Calculations on a Pt-on-Cu substitution (Pt_Cu) in Nb4CuSi [#124] (1 of 4 replaced) with r2SCAN+SOC yield a density of states within about 0.4 eV of the Fermi level of 0.813 states/eV per atom.
With r2SCAN, we obtain for HfAlC2 [#123] a density of states within about 0.4 eV of the Fermi level of 0.515 states/eV per atom.